DFT results

rev-vdW-DF2 gives AuSbS2 (Pm, no. 6) a calculated E_g (direct) of 0.532 eV.
DFT-r2SCAN gives anatase (TiO2) ((100) in-plane biaxial strain of -2%) a lattice parameter c of 9.399 Å, a mass density of 3.954 g/cm^3, a mean nearest-neighbor separation of 1.914 Å, a shortest Ti–neighbor distance in the first coordination shell of 1.900 Å, a maximum distance from Ti to its first-shell neighbors of 2.006 Å and a strain along the (100) plane normal of 1.601 %. Experimentally, unstrained TiO2 (anatase, I41/amd) has a = 3.785, c = 9.513 Å (powder, diffraction database) and a density of 3.9 g/cm³.
DFT-r2SCAN predicts that Cd2Mg2SeS3 (Imm2, no. 44) has a formation energy of -1.15 eV/atom.
DFT-r2SCAN gives KClF (I4/mmm, no. 139) a highest zone-center phonon frequency of the computed cell of 439.5 cm^-1.